First-principles data

We ran r²SCAN+rVV10 on rev-vdW-DF2 geometries on an ordered monolayer of the carboxylic acid C11H5F17O2 (R-COOH → RCOO* + ½ H2, R = 1H,1H,2H,2H-perfluorodecyl) on clean Ti(0001) single-crystal surface (3.37 × 10¹⁴ molecules/cm², 1 per cell) (remark: not checked against measurements; r2SCAN+rVV10's magnetism here may be an artefact; a carboxylate has bent over, and binds through its carbon too; without spin, though the layer may be magnetic) and found that its energy change per molecule on reaction of the gas with the uncoated surface (negative if energy is released) is -6.29 eV.
When an ordered monolayer of the thiol C4H10S (R-SH → RS* + ½ H2, R = butyl) on clean Pd(111) single-crystal surface (5.09 × 10¹⁴ molecules/cm², 1 per cell) is calculated with BEEF-vdW on rev-vdW-DF2 geometries (remark: not checked against measurements; r2SCAN+rVV10's magnetism here may be an artefact), the energy change per molecule on reaction of the gas with the uncoated surface (negative if energy is released) is -1.14 eV and the work function of the bare surface is 5.48 eV.
We ran optB88-vdW on rev-vdW-DF2 geometries on an ordered monolayer of the carboxylic acid C19H38O2 (R-COOH → RCOO* + ½ H2, R = octadecyl) on unpassivated θ-TaN(0001), Ta-terminated (4.48 × 10¹⁴ molecules/cm², 1 per cell) (remark: not checked against measurements; the uncoated surface has a lower, rebuilt form; a carboxylate has bent over, and binds through its carbon too) and found that its energy change per molecule on reaction of the gas with the uncoated surface (negative if energy is released) is -5.25 eV.
We ran BEEF-vdW on rev-vdW-DF2 geometries on an ordered monolayer of the carboxylic acid C7HF5O2 (R-COOH → RCOO* + ½ H2, R = pentafluorophenyl) on clean W(110) single-crystal surface (3.54 × 10¹⁴ molecules/cm², 2 per cell) (remark: not checked against measurements; a carboxylate has bent over, and binds through its carbon too) and found that its energy change per molecule on reaction of the gas with the uncoated surface (negative if energy is released) is -2.21 eV.
When an ordered monolayer of the sulfonic acid C6H6O3S (R-SO3H → RSO3* + H*, R = phenyl, H* on a surface anion) on bare (001)-oriented monoclinic ZrO2 surface (2.48 × 10¹⁴ molecules/cm², 2 per cell) is calculated with BEEF-vdW on rev-vdW-DF2 geometries (remark: not checked against measurements; the surface may rebuild to a lower form; includes a rearrangement of the surface), the energy change per molecule on reaction of the gas with the uncoated surface (negative if energy is released) is -2.35 eV.
When an ordered monolayer of the thiol C12H10S (R-SH → RS* + ½ H2, R = biphenyl-4-yl) on clean Ta(110) single-crystal surface (3.72 × 10¹⁴ molecules/cm², 2 per cell) is calculated with optB88-vdW on rev-vdW-DF2 geometries (remark: not checked against measurements; a packing with broken molecules is lower, so the layer may not last), the energy change per molecule on reaction of the gas with the uncoated surface (negative if energy is released) is -3.54 eV.
We ran r²SCAN+rVV10 on rev-vdW-DF2 geometries on an ordered monolayer of the thiol C11H25NS (R-SH → RS* + H*, R = 11-aminoundecyl, H* on a surface anion) on unmodified GaN (10-10) surface (3.04 × 10¹⁴ molecules/cm², 1 per cell) (remark: not checked against measurements) and found that its energy change per molecule on reaction of the gas with the uncoated surface (negative if energy is released) is -3.87 eV.
When an ordered monolayer of the phosphonic acid C18H39O3P (R-PO(OH)2 → RPO3H* + H*, R = octadecyl, H* on a surface anion) on bare tetragonal SrTiO3(001), SrO-ended (3.3 × 10¹⁴ molecules/cm², 1 per cell) is calculated with rev-vdW-DF2 (remark: not checked against measurements; protons moved, so the layer isn't quite the equation's product; includes a rearrangement of the surface), the energy change per molecule on reaction of the gas with the uncoated surface (negative if energy is released) is -4.56 eV and the monolayer formation energy per unit area from the uncoated surface and the gas (negative if favourable) is -15.1 eV/nm².
When an ordered monolayer of the alkyne C6H10 (R-C≡CH → RCC* + ½ H2, R = butyl) on unmodified RuAl (110) surface (5.32 × 10¹⁴ molecules/cm², 2 per cell) is calculated with optB88-vdW on rev-vdW-DF2 geometries (remark: not checked against measurements; r2SCAN+rVV10's magnetism here may be an artefact), the energy change per molecule on reaction of the gas with the uncoated surface (negative if energy is released) is -2.33 eV.
We ran BEEF-vdW on rev-vdW-DF2 geometries on an ordered monolayer of the carboxylic acid C8H8O2 (R-COOH → RCOO* + ½ H2, R = benzyl) on clean Mo(110) single-crystal surface (4.77 × 10¹⁴ molecules/cm², 2 per cell) (remark: not checked against measurements; a carboxylate has bent over, and binds through its carbon too) and found that its energy change per molecule on reaction of the gas with the uncoated surface (negative if energy is released) is -1.95 eV.
When an ordered monolayer of the phosphonic acid C11H25O4P (R-PO(OH)2 → RPO3H* + ½ H2, R = 11-hydroxyundecyl) on clean Pt(111) single-crystal surface (3.75 × 10¹⁴ molecules/cm², 1 per cell) is calculated with rev-vdW-DF2 (remark: not checked against measurements), the energy change per molecule on reaction of the gas with the uncoated surface (negative if energy is released) is -1.77 eV, the monolayer formation energy per unit area from the uncoated surface and the gas (negative if favourable) is -6.6 eV/nm² and the work function of the bare surface is 5.99 eV.
When an ordered monolayer of the thiol C8H18S (R-SH → RS* + ½ H2, R = octyl) on clean Nb(110) single-crystal surface (5.21 × 10¹⁴ molecules/cm², 2 per cell) is calculated with optB88-vdW on rev-vdW-DF2 geometries (remark: not checked against measurements), the energy change per molecule on reaction of the gas with the uncoated surface (negative if energy is released) is -3.35 eV.
When an ordered monolayer of the carboxylic acid C8H8O2 (R-COOH → RCOO* + ½ H2, R = benzyl) on bare Ir(111) (4.49 molecules per nm², 2 per cell) is calculated with rev-vdW-DF2 (remark: not checked against measurements; a thicker slab probably binds a little more strongly), the energy change per molecule on reaction of the gas with the uncoated surface (negative if energy is released) is -1.12 eV and the monolayer formation energy per unit area from the uncoated surface and the gas (negative if favourable) is -5.0 eV/nm².
When an ordered monolayer of the phosphonic acid C6H7O3P (R-PO(OH)2 → RPO3H* + H*, R = phenyl, H* on a surface anion) on unmodified AlN (10-10) surface (4.32 × 10¹⁴ molecules/cm², 2 per cell) is calculated with r²SCAN+rVV10 on rev-vdW-DF2 geometries (remark: not checked against measurements; protons moved, so the layer isn't quite the equation's product; the molecules pull a cation off the surface, and may etch it), the energy change per molecule on reaction of the gas with the uncoated surface (negative if energy is released) is -6.26 eV.
When an ordered monolayer of the phosphonic acid C4H11O3P (R-PO(OH)2 → RPO3H* + H*, R = butyl, H* on a surface anion) on bare rutile GeO2(110) (3.74 molecules per nm², 2 per cell) is calculated with BEEF-vdW on rev-vdW-DF2 geometries (remark: not checked against measurements; sensitive to the slab's thickness; a proton has passed between the heads, so the equation gives their average form), the energy change per molecule on reaction of the gas with the uncoated surface (negative if energy is released) is -2.06 eV.
When an ordered monolayer of the phosphonic acid C12H27O3P (R-PO(OH)2 → RPO3H* + ½ H2, R = dodecyl) on bare Ni(111) (3.21 molecules per nm², 1 per cell) is calculated with BEEF-vdW on rev-vdW-DF2 geometries (remark: not checked against measurements), the energy change per molecule on reaction of the gas with the uncoated surface (negative if energy is released) is -1.79 eV and the work function of the bare surface is 5.28 eV.
We ran rev-vdW-DF2 on an ordered monolayer of the amine C12H27N (R-NH2 → RNH2*, R = dodecyl) on clean Al(111) single-crystal surface (4.15 × 10¹⁴ molecules/cm², 2 per cell) (remark: not checked against measurements; a thicker slab binds a little more weakly) and found that its energy change per molecule on reaction of the gas with the uncoated surface (negative if energy is released) is -1.57 eV and its monolayer formation energy per unit area from the uncoated surface and the gas (negative if favourable) is -6.5 eV/nm².
We ran rev-vdW-DF2 on an ordered monolayer of the amine C4H11N (R-NH2 → RNH2*, R = butyl) on unmodified MgO (100) surface (4.55 × 10¹⁴ molecules/cm², 2 per cell) (remark: not checked against measurements) and found that its energy change per molecule on reaction of the gas with the uncoated surface (negative if energy is released) is -0.87 eV and its monolayer formation energy per unit area from the uncoated surface and the gas (negative if favourable) is -4.0 eV/nm².
When an ordered monolayer of the phosphonic acid C11H26NO3P (R-PO(OH)2 → RPO3H* + ½ H2, R = 11-aminoundecyl) on unmodified TiN (100) surface (4.48 × 10¹⁴ molecules/cm², 2 per cell) is calculated with BEEF-vdW on rev-vdW-DF2 geometries (remark: not checked against measurements), the energy change per molecule on reaction of the gas with the uncoated surface (negative if energy is released) is -3.40 eV and the work function of the bare surface is 3.14 eV.
We ran r²SCAN+rVV10 on rev-vdW-DF2 geometries on an ordered monolayer of the thiol C18H38S (R-SH → RS* + ½ H2, R = octadecyl) on unmodified TiC (100) surface (3.57 × 10¹⁴ molecules/cm², 1 per cell) (remark: not checked against measurements) and found that its energy change per molecule on reaction of the gas with the uncoated surface (negative if energy is released) is -2.44 eV and its work function of the bare surface is 4.56 eV.
When an ordered monolayer of the carboxylic acid C19H38O2 (R-COOH → RCOO* + H*, R = octadecyl, H* on a surface anion) on pristine (1-102) face of the α polymorph of Al2O3 (4.11 × 10¹⁴ molecules/cm², 1 per cell) is calculated with rev-vdW-DF2 (remark: not checked against measurements), the energy change per molecule on reaction of the gas with the uncoated surface (negative if energy is released) is -4.47 eV and the monolayer formation energy per unit area from the uncoated surface and the gas (negative if favourable) is -18.3 eV/nm².
When an ordered monolayer of the alcohol C18H38O (R-OH → RO* + H*, R = octadecyl, H* on a surface anion) on unpassivated (10-10) face of wurtzite ZnO (2.98 × 10¹⁴ molecules/cm², 1 per cell) is calculated with BEEF-vdW on rev-vdW-DF2 geometries (remark: not checked against measurements), the energy change per molecule on reaction of the gas with the uncoated surface (negative if energy is released) is -2.20 eV.
We ran r²SCAN+rVV10 on rev-vdW-DF2 geometries on an ordered monolayer of the carboxylic acid C7H6O2 (R-COOH → RCOO* + H*, R = phenyl, H* on a surface anion) on unmodified RuO2 (110) surface (2.55 × 10¹⁴ molecules/cm², 1 per cell) (remark: not checked against measurements; r2SCAN+rVV10's magnetism here may be an artefact; without spin, though the layer may be magnetic) and found that its energy change per molecule on reaction of the gas with the uncoated surface (negative if energy is released) is -3.15 eV.
We ran rev-vdW-DF2 on an ordered monolayer of the thiol C11H22S (R-SH → RS* + ½ H2, R = undec-10-enyl) on clean Ag(111) single-crystal surface (3.97 × 10¹⁴ molecules/cm², 2 per cell) (remark: not checked against measurements; without the metal adatoms that real thiolates bind) and found that its energy change per molecule on reaction of the gas with the uncoated surface (negative if energy is released) is -1.52 eV and its monolayer formation energy per unit area from the uncoated surface and the gas (negative if favourable) is -6.0 eV/nm².
When an ordered monolayer of the thiol C12H26S (R-SH → RS* + ½ H2, R = dodecyl) on bare CoSi2(111), ending in a Si-Co-Si trilayer (3.28 × 10¹⁴ molecules/cm², 2 per cell) is calculated with BEEF-vdW on rev-vdW-DF2 geometries (remark: not checked against measurements), the energy change per molecule on reaction of the gas with the uncoated surface (negative if energy is released) is -1.92 eV and the work function of the bare surface is 5.37 eV.
We ran rev-vdW-DF2 on an ordered monolayer of the alkyne C14H26 (C-H* + R-C≡CH → C-CH=CHR*, R = dodecyl) on fully H-terminated diamond (111), i.e. one H atop each top-layer C (5.21 × 10¹⁴ molecules/cm², 2 per cell) (remark: not checked against measurements) and found that its energy change per molecule on reaction of the gas with the uncoated surface (negative if energy is released) is -2.17 eV and its monolayer formation energy per unit area from the uncoated surface and the gas (negative if favourable) is -11.3 eV/nm².
When an ordered monolayer of the phosphonic acid C6H7O3P (R-PO(OH)2 → RPO3* + H2, R = phenyl) on bare NiAl(110) (3.46 molecules per nm², 2 per cell) is calculated with optB88-vdW on rev-vdW-DF2 geometries (remark: not checked against measurements; the molecules pull a cation off the surface, and may etch it), the energy change per molecule on reaction of the gas with the uncoated surface (negative if energy is released) is -3.49 eV.
When an ordered monolayer of the aminosilane C10H17NSi (O-H* + R-SiMe2(NMe2) → O-SiMe2R* + HNMe2, R = phenyl) on Si(111), with one OH on each top Si atom (3.13 × 10¹⁴ molecules/cm², 2 per cell) is calculated with rev-vdW-DF2 (remark: not checked against measurements; includes a rearrangement of the surface), the energy change per molecule on reaction of the gas with the uncoated surface (negative if energy is released) is -0.61 eV and the monolayer formation energy per unit area from the uncoated surface and the gas (negative if favourable) is -1.9 eV/nm².
When an ordered monolayer of the thiol C8H18S (R-SH → RS* + ½ H2, R = octyl) on bare WC(0001), ending in W (3.9 × 10¹⁴ molecules/cm², 2 per cell) is calculated with r²SCAN+rVV10 on rev-vdW-DF2 geometries (remark: not checked against measurements), the energy change per molecule on reaction of the gas with the uncoated surface (negative if energy is released) is -3.33 eV and the work function of the bare surface is 5.15 eV.
When an ordered monolayer of the alcohol C12H26O (R-OH → RO* + ½ H2, R = dodecyl) on bare Au(111) (3.92 molecules per nm², 2 per cell) is calculated with r²SCAN+rVV10 on rev-vdW-DF2 geometries (remark: not checked against measurements; without the herringbone reconstruction), the energy change per molecule on reaction of the gas with the uncoated surface (negative if energy is released) is -0.15 eV and the work function of the bare surface is 5.30 eV.
We ran optB88-vdW on rev-vdW-DF2 geometries on an ordered monolayer of the carboxylic acid C7H6O2 (R-COOH → RCOO* + H*, R = phenyl, H* on a surface anion) on clean rutile TiO2(110) slab (2.61 × 10¹⁴ molecules/cm², 1 per cell) (remark: not checked against measurements; sensitive to the slab's thickness) and found that its energy change per molecule on reaction of the gas with the uncoated surface (negative if energy is released) is -2.14 eV.
We ran r²SCAN+rVV10 on rev-vdW-DF2 geometries on an ordered monolayer of the amine C8H19N (R-NH2 → RNH2*, R = octyl) on clean Rh(111) single-crystal surface (4.02 × 10¹⁴ molecules/cm², 1 per cell) (remark: not checked against measurements) and found that its energy change per molecule on reaction of the gas with the uncoated surface (negative if energy is released) is -1.89 eV and its work function of the bare surface is 5.24 eV.